tetragonal BAsO₄(100) covered by tetragonal AlInP₂(100) [zincblende (110)], fit 2 by r²SCAN+rVV10 => W_sep 0.750 J m⁻², minimum atom–atom distance between film and substrate 1.61 Å, dipole-induced potential shift at the interface -0.797 eV
InAlP (In fraction 0.1875)/AlP heterojunction grown on AlP(001) by HSE06 + spin-orbit coupling => barrier height for electrons going from the first layer to the second layer -0.0695 eV, barrier height for holes going from the first layer to the second layer 0.199 eV, calculated bandgap of the first layer 2.12 eV, calculated bandgap of the second layer 2.25 eV
hexagonal Mn₅Ge₃(0001) covered by cubic Nb₃Pt(111) by r²SCAN+rVV10 => W_sep 3.92 J m⁻², minimum atom–atom distance between film and substrate 2.43 Å, ΔΦ (film relative to the substrate) 0.197 eV
iron cobalt boride (FeCoB₂) in P2₁/m by r2SCAN => bulk elastic modulus 271 GPa
4H-SiC–a-La₀.₇Si₀.₃O₁.₆₅ interface by r2SCAN (remark: a learned potential made the glass) => dielectric layer mass density 5.31 g cm⁻³, optical permittivity of the dielectric 3.63
P21/c LaTaO4(001) on Fd-3m Si(110), fit 2 by r²SCAN+rVV10 with HSE06 band edges => barrier height for holes going from the film to the substrate -3.11 eV, barrier height for electrons going from the substrate to the film 0.775 eV
Fm-3m Rh(100) on R-3m RbLaO2(10-14) by r²SCAN+rVV10 with HSE06 band edges (remark: this method failed a lab check: a barrier's change between two metals on one substrate) => Schottky barrier height for electrons 2.27 eV, Schottky barrier height for holes 2.47 eV
R-3m RbHoSe2(10-14) on P3121 AlPO4(10-10) by r²SCAN+rVV10 => minimum atom–atom distance between film and substrate 2.14 Å
cubic CsBr(110) covered by cubic AlP(110) by r²SCAN+rVV10 => W_sep 0.333 J m⁻², minimum atom–atom distance between film and substrate 2.43 Å, dipole-induced potential shift at the interface 1.73 eV
HfTe₂ contact to 1L-PtSe₂ by r²SCAN+rVV10 with HSE06 band edges (remark: this method failed a lab check: a barrier's change between two contacts, against spectra) => Schottky barrier height for electrons 0.794 eV, Schottky barrier height for holes 0.947 eV
trigonal Tm₂O₂S(011̄1) covered by orthorhombic Si₂N₂O(110) by r²SCAN+rVV10 => W_sep 1.66 J m⁻², minimum atom–atom distance between film and substrate 1.64 Å, dipole-induced potential shift at the interface 1.66 eV
amorphous Zr0.6Al0.4O1.8 on GaN by r2SCAN (remark: a learned potential made the glass) => dielectric layer mass density 4.51 g cm⁻³, optical permittivity of the dielectric 3.83
Al3Pb on amorphous HfO2 by r2SCAN (remark: a learned potential made the glass) => metal work function after separation from the dielectric 4.07 eV, W_sep (unrelaxed) 1.59 J m⁻²
monoclinic GeS₂(001)/orthorhombic BaH₂(001) junction by r²SCAN+rVV10 with HSE06 band edges => barrier height for holes going from the film to the substrate -1.51 eV, barrier height for electrons going from the substrate to the film -1.94 eV
orthorhombic NiSi(001) covered by B2 HoMg(100) by r²SCAN+rVV10 => W_sep 3.67 J m⁻², minimum atom–atom distance between film and substrate 2.63 Å, ΔΦ (film relative to the substrate) -1.75 eV
intermetallic Zr₂Zn₂Al in Cmmm by r2SCAN => density ρ 6.34 g cm⁻³, E_compound − E_competing phases 20 meV per atom, atomization energy per atom 4.01 eV/atom, electronic density of states at the Fermi level N(EF) 0.43 per eV per atom
Fd-3m PrMg2(111) on Pn-3m Cu2O(111) by r²SCAN+rVV10 with HSE06 band edges (remark: this method failed a lab check: a barrier's change between two metals on one substrate; 4f levels left out) => Schottky barrier height for electrons 0.330 eV, Schottky barrier height for holes 1.62 eV
L12 HfAl3 in Pm-3m by r2SCAN (remark: with spin-orbit coupling) => E_compound − E_competing phases 31 meV per atom
tetragonal PdSe(001)/cubic GaP(100) junction by r²SCAN+rVV10 with HSE06 band edges => barrier height for holes going from the film to the substrate -0.240 eV, barrier height for electrons going from the substrate to the film -1.54 eV
2D heterostructure GaS/PtTeS by r²SCAN+rVV10 with HSE06 band edges (remark: this method failed a lab check: barrier for holes) => barrier height for holes going from the bottom layer to the top layer 0.400 eV
film of tetragonal TiAl₃(101) on monoclinic Y₂SiO₅(111̄) by r²SCAN+rVV10 with HSE06 band edges (remark: this method failed a lab check: a barrier's change between two metals on one substrate) => Schottky barrier height for electrons 1.96 eV, Schottky barrier height for holes 4.60 eV
Cd(101̄0) contact to 1L-PtS₂ by r²SCAN+rVV10 with HSE06 band edges (remark: this method failed a lab check: a barrier's change between two contacts, against spectra) => Schottky barrier height for electrons 0.741 eV, Schottky barrier height for holes 1.91 eV
hexagonal GaS(0001) covered by trigonal SrZn₂P₂(0001) by r²SCAN+rVV10 => W_sep 0.287 J m⁻², minimum atom–atom distance between film and substrate 2.99 Å, dipole-induced potential shift at the interface 0.402 eV
SiGe (Ge fraction 0.0625)/SiGe (Ge fraction 0.65625) heterojunction grown on Si₀.₉₃₇₅Ge₀.₀₆₂₅(001) by HSE06 + spin-orbit coupling => barrier height for electrons going from the first layer to the second layer 0.225 eV, barrier height for holes going from the first layer to the second layer -0.622 eV, calculated bandgap of the first layer 1.09 eV, calculated bandgap of the second layer 0.697 eV
titanium zinc boride (Ti₃ZnB₄) in Pmmm by r2SCAN => bulk elastic modulus 201 GPa
cubic Na₂S(111) covered by trigonal ZrSe₂(0001) by r²SCAN+rVV10 => W_sep 0.267 J m⁻², minimum atom–atom distance between film and substrate 2.95 Å, dipole-induced potential shift at the interface 1.02 eV
2D heterostructure PbBi₂Te₄/MoS₂ by HSE06 with r²SCAN's spin-orbit shift => calculated bandgap of the bottom layer 2.07 eV
a-Al₂O₃ covered by Ti₃Mg by r²SCAN with HSE06 band edges (remark: a learned potential made the glass; doubtful) => Schottky barrier height for holes 4.73 eV
rock-salt NiO(100) covered by hexagonal MgB₂(101̄1), fit 2 by r²SCAN+rVV10 => minimum atom–atom distance between film and substrate 1.49 Å, dipole-induced potential shift at the interface -0.0795 eV
hexagonal ZnO(112̄0) covered by HfO₂(011) (Pbca), fit 2 by r²SCAN+rVV10 => W_sep 1.61 J m⁻², minimum atom–atom distance between film and substrate 1.96 Å, dipole-induced potential shift at the interface -0.313 eV
calcium copper aluminum germanide (Ca₂CuAl₄Ge₂) in I4/mmm by r2SCAN => calculated E_gap 0.00 eV
trigonal La₂O₃(0001) covered by cubic Sc₃InN(111) by r²SCAN+rVV10 (remark: this method failed a lab check: work of separation) => W_sep 2.35 J m⁻²